Simulation summary

rhombohedral ordered Ga$_{0.5}$Al$_{0.5}$Bi (space group R3m, no. 160), neutral H in an interstitial position, 28-atom supercell by WC => density of states within about 0.4 eV of the Fermi energy 0.122 states/eV per atom
orthorhombic CoAgAl$_{2}$ (space group Cmme, no. 67) by WC => density of states within about 0.4 eV of the Fermi energy 0.199 states/eV per atom
monoclinic Ag$_{2}$HgSiSe$_{3}$Te (space group Cm, no. 8) by DFT-PBEsol => density of states within about 0.4 eV of the Fermi energy 0.151 states/eV per atom
monoclinic La$_{6}$PS$_{5}$ (space group C2/m, no. 12) by DFT-r2SCAN => density of states within about 0.4 eV of the Fermi energy 0.476 states/eV per atom